Calculated properties

1. Pt2NiPdGe2Si2 in Pm: SevenNet-0 (machine-learned potential) volume 15.3 Å³ per atom
2. rhombohedral Ni3MnCs4F12 in R-3m: PBE volume 17.2 Å³ per atom